{"compound": "BeHg3Te2S2", "space_group": "Amm2", "method": "HSE06", "remark": "doubtful: it includes the strain energy of another functional's geometry", "BeHg₃Te₄–BeHg₃S₄ mixing energy (Amm2 endmembers as reference) [meV/atom]": 58.94}